Task: estimate the DFT (r2SCAN) result for Ir on Zr's site in monoclinic ZrO2 [P21/c] (charge -3).
Answer: 2-atom average of the Zr net atomic charge (Bader) at 3.1 Å from the defect center 2.58 e, net atomic charge from Bader analysis for one Zr atom 3.4 Å from the center of the defect 2.64 e, net atomic charge from Bader analysis for one Zr atom 3.5 Å from the center of the defect 2.65 e, net atomic charge from Bader analysis for one O atom 3.6 Å from the center of the defect -1.35 e, net atomic charge from Bader analysis for one O atom 3.7 Å from the center of the defect -1.36 e and net atomic charge from Bader analysis for one Zr atom 3.7 Å from the center of the defect 2.62 e

Q: What does r2SCAN+rVV10 give for one Zr atom on a free-standing 1H-MoSe₂ monolayer with an Se tetravacancy, two adjacent sites vacant in both the top and bottom faces (where it lands)?
A: The Bader charge on the Zr atom is 1.39 e, the m_Hirshfeld(Zr) is 0.00 Bohr magnetons, the net spin moment is 0.0 Bohr magnetons, the d_min(Zr–Mo) is 2.65 angstrom and the d_min(Zr–Se) is 2.65 angstrom.

Task: estimate the DFT (r2SCAN) result for a Ca–Zr defect pair (CaAl–ZrAl) in corundum (aluminium oxide) (charge 0, atom: Zr with 6 O at 2.02 to 2.08 Å, part of the defect).
Answer: ground-state Bader charge of Zr 2.64 e

Q: What does DFT (r2SCAN) give for a Zr–N defect pair (Zr_{Al}–Nᵢ) in aluminium nitride (AlN) (charge 0, atom: Zr with 6 N at 2.05 to 2.83 Å, part of the defect)?
A: The ground-state Bader charge of Zr is 2.25 e.